Computed values

Within r2SCAN meta-GGA, interstitial Ni at the As core of the Frank partial of vacancy type in GaAs (F-43m) (Burgers vector 1/3⟨111⟩, line along ⟨110⟩, fault plane (111), lowest core structure found, one defect per 16.0 Å of line) is found to have a dNN(Ni), bulk, q = 0 of 2.39 Å, a Lowdin charge of Ni, bulk defect in charge state 0 of 0.48 e and a relaxation volume in the bulk, charge state 0 of 7.4 Å3.
an Ni atom dissolved interstitially in amorphous SiBCN with 8% H content (charge 0, mean over cells' lowest sites) was studied in r2SCAN meta-GGA (remark: this method missed its lab check; the glass is a bond-switching model; the guest binds to a flaw of the glass in some cells), where its minimum interatomic distance to Ni equals 1.95 Å.